Calculated properties

Task: estimate the r²SCAN+rVV10 result for ordered Sn0.125Si0.875 [P63mc].
Answer: formation energy 0.07 eV atom⁻¹

Q: What does r²SCAN give for ordered Cd0.75Zn0.25S [P-43m]?
A: The formation energy is -0.84 eV atom⁻¹.

Q: What does HSE06+D3 give for intermetallic Cs2Pt [P63/mmc]?
A: The formation energy is 0.19 eV atom⁻¹.

Q: What does r²SCAN give for Ru3Ir2ZnSi4 (ruthenium iridium zinc silicide) [P4/mmm]?
A: The formation energy is -0.59 eV atom⁻¹.

Q: What does r²SCAN+rVV10 give for CdGa2Se4 [Pc]?
A: The formation energy is -0.73 eV atom⁻¹.

Task: estimate the r²SCAN+rVV10 result for ordered AgAlTe0.5S1.5 [C2].
Answer: formation energy -0.75 eV atom⁻¹

Q: What does r²SCAN give for Ge2MoN4 [P63/mmc]?
A: The formation energy is -0.34 eV atom⁻¹.

Q: What does r²SCAN give for intermetallic Fe3NiAl4 [Pmma]?
A: The formation energy is -0.33 eV atom⁻¹.

Task: estimate the r²SCAN result for intermetallic Y3Rh8Ga3 [Pm-3m].
Answer: formation energy -0.54 eV atom⁻¹

Task: estimate the r²SCAN+rVV10 result for K3Sr16Sm5As2S22 [Immm].
Answer: formation energy -2.33 eV atom⁻¹

Task: estimate the r²SCAN+rVV10 result for V7Te10 (vanadium telluride) [C2/m].
Answer: formation energy -0.55 eV atom⁻¹

Task: estimate the r²SCAN+rVV10 result for HfMo6S14I4Br2Cl6 [C2/m].
Answer: formation energy -0.91 eV atom⁻¹

Task: estimate the r²SCANh result for Pt31GeS32 [Cm].
Answer: formation energy -0.56 eV atom⁻¹

Q: What does r²SCAN give for K4Sc14Se21 (potassium scandium selenide) [C2/m]?
A: The formation energy is -1.91 eV atom⁻¹.

Task: estimate the r²SCAN result for intermetallic FeNi15Cu4 [P4/n].
Answer: formation energy 0.02 eV atom⁻¹

Task: estimate the r²SCAN+U result for Pb2ZnNiO6 (lead zinc nickel oxide) [R3].
Answer: formation energy -1.19 eV atom⁻¹

Q: What does r²SCAN+rVV10 give for Zn37Mn2PtTe40 (zinc manganese platinum telluride) [Pm]?
A: The formation energy is -0.51 eV atom⁻¹.

Q: What does r²SCAN give for Na13Nb4O17 (sodium niobium oxide) [P-1]?
A: The formation energy is -2.34 eV atom⁻¹.

Task: estimate the r²SCAN result for Zr2TaSi (zirconium tantalum silicide) [P42/n].
Answer: formation energy -0.51 eV atom⁻¹

Q: What does r²SCAN give for Sc3HfSiO4(AsO4)3 [P-4m2]?
A: The formation energy is -2.70 eV atom⁻¹.

Task: estimate the LDA result for Hf3Ir4Si4 (hafnium iridium silicide) [Immm].
Answer: formation energy -0.99 eV atom⁻¹

Q: What does r²SCAN give for SrCuZnGaS4 [P31]?
A: The formation energy is -1.18 eV atom⁻¹.

Q: What does r²SCAN give for NaHg2InS4 (sodium mercury indium sulfide) [I-42m]?
A: The formation energy is -0.63 eV atom⁻¹.

Q: What does HSE06 give for Cu4Si5O12 [P-421c] (no spin)?
A: The formation energy is -2.19 eV atom⁻¹.